MgYAuCu (F-43m), Pd substituting for Au, 1 in 8
functional: PBEsol
ΔE_sub: 0.07 eV

AuCu₂InSn₄ (P3̄m1, #164), platinum atom occupying a copper lattice site (Pt_Cu), 1 in 8
functional: PBEsol
ΔE_sub: -1.15 eV

beta-Nb2C (P-31m), Si substituting for Nb, 1 in 18
functional: r2SCAN+SOC
remark: doubtful: it includes the strain energy of another functional's geometry
ΔE_sub: 2.80 eV

IrRhNi₂Al₄ (P4/mmm, #123), copper atom occupying a nickel lattice site (Cu_Ni), 1 in 8
functional: LDA
remark: doubtful: it includes the strain energy of another functional's geometry
ΔE_sub: 0.86 eV

Ag₂InBSe₄ (I4̄, #82), gallium atom occupying an indium lattice site (Ga_In), 1 in 4
functional: r2SCAN+D3(BJ)-ATM
remark: doubtful: it includes the strain energy of another functional's geometry
ΔE_sub: -0.03 eV

In₆GaAs₇ (Cm, #8), selenium atom occupying an arsenic lattice site (Se_As) (site 3 of 7), 1 in 21
functional: MACE-MPA-0 (machine-learned potential)
ΔE_sub: -0.29 eV

IrPTe (Pbca, #61), arsenic atom occupying a phosphorus lattice site (As_P), 1 in 8
functional: r2SCAN
ΔE_sub: 0.30 eV

LaCuIn (P31m, #157), lead atom occupying an indium lattice site (Pb_In), 1 in 9
functional: PBEsol
ΔE_sub: 0.14 eV

ZrTa2SiC4 (P3m1), Y substituting for Zr, 1 in 4
functional: r2SCAN+SOC
ΔE_sub: 0.70 eV

Ca₅Pb₃ (P6₃/mcm, #193), indium atom occupying a lead lattice site (In_Pb), 1 in 12
functional: r2SCAN+SOC
remark: doubtful: it includes the strain energy of another functional's geometry
ΔE_sub: 0.62 eV

Hg₂Zn₂S₃Te (Pm, #6), gallium atom occupying a zinc lattice site (Ga_Zn) (site 2 of 4), 1 in 8
functional: LDA
ΔE_sub: 0.78 eV

ZnO, hydrogen atom occupying an oxygen lattice site (H_O), 1 in 24
functional: PBEsol
ΔE_sub: 4.09 eV

δ′-Ti₂N, gold atom occupying a titanium lattice site (Au_Ti), 1 in 20
functional: PBEsol
ΔE_sub: 3.58 eV

NaCl-type SnTe, chlorine atom occupying a tellurium lattice site (Cl_Te), 1 in 16
functional: LDA
ΔE_sub: -0.25 eV

hexagonal La₂O₃ (P3̄m1, #164), silicon atom occupying an oxygen lattice site (Si_O) (6-fold site), 1 in 18
functional: PBEsol
ΔE_sub: 8.52 eV

Ca₂Pd₃AgSb₄ (C222, #21), cobalt atom occupying a palladium lattice site (Co_Pd) (5-fold site), 1 in 9
functional: r2SCAN
ΔE_sub: 0.96 eV

GaBNP (Pmc2₁, #26), silicon atom occupying a boron lattice site (Si_B), 1 in 8
functional: LDA
remark: doubtful: it includes the strain energy of another functional's geometry
ΔE_sub: 0.47 eV

Sr₂CaP₂O₈ (R3̄m, #166), arsenic atom occupying a phosphorus lattice site (As_P), 1 in 8
functional: HSE06
remark: doubtful: it includes the strain energy of another functional's geometry
ΔE_sub: 4.51 eV

In₄Al₂NP₅ (Pm, #6), silicon atom occupying an aluminum lattice site (Si_Al) (site 2 of 2), 1 in 4
functional: HSE06
ΔE_sub: 1.67 eV

Heusler ZrRu₂Sn, silicon atom occupying a tin lattice site (Si_Sn), 1 in 8
functional: rev-vdW-DF2
ΔE_sub: -0.74 eV

In6Se5S (P3m1), Cd substituting for In (site 2 of 6), 1 in 18
functional: rVV10
ΔE_sub: 0.70 eV

δ′-NbN, cobalt atom occupying a niobium lattice site (Co_Nb), 1 in 24
functional: PET-OMat-S (machine-learned potential)
ΔE_sub: 3.09 eV

CsCl-type VRu, tin atom occupying a vanadium lattice site (Sn_V), 1 in 16
functional: PBEsol
ΔE_sub: 0.24 eV

Chevrel-phase Mo₃Te₄, manganese atom occupying a molybdenum lattice site (Mn_Mo), 1 in 12
functional: HSE06
remark: doubtful: it includes the strain energy of another functional's geometry
ΔE_sub: 1.92 eV

Sn₆GeSi₉ (Cm, #8), phosphorus atom occupying a silicon lattice site (P_Si) (site 8 of 9), 1 in 27
functional: LDA
remark: doubtful: it includes the strain energy of another functional's geometry
ΔE_sub: 0.31 eV

ScAgSn (P6₃mc, #186), antimony atom occupying a tin lattice site (Sb_Sn), 1 in 12
functional: r2SCAN+SOC
ΔE_sub: -0.02 eV

WRh₃ (P6₃/mmc, #194), vanadium atom occupying a tungsten lattice site, 1 in 6
functional: PBEsol
ΔE_sub: -0.49 eV

L12 Fe₃Ga, tungsten atom occupying an iron lattice site (W_Fe), 1 in 24
functional: PBEsol
ΔE_sub: 0.96 eV

Ti₂TaCo₈Al (Pmm2, #25), niobium atom occupying a titanium lattice site (Nb_Ti) (next to 2 Al, 12 Co and 2 Ti), 1 in 4
functional: r2SCAN
remark: doubtful
ΔE_sub: 0.64 eV

Cu2ZnSnS4 (I-4), Ge substituting for Zn, 1 in 4
functional: HSE06
ΔE_sub: 2.60 eV

TiCoCuAl (F4̄3m, #216), zinc atom occupying a copper lattice site (Zn_Cu), 1 in 8
functional: HSE06
ΔE_sub: 0.12 eV

TaCoSi (Pnma, #62), titanium atom occupying a tantalum lattice site (Ti_Ta), 1 in 8
functional: PBEsol
ΔE_sub: -0.33 eV